Computed values

formula; system; functional; mean distance from P to 4 Al neighbours (for the defect's P) [Å]
α-Al2O3; P incorporated on the O sublattice, charge -1, C2 symmetry; PBEsol at r2SCAN's lattice; 2.123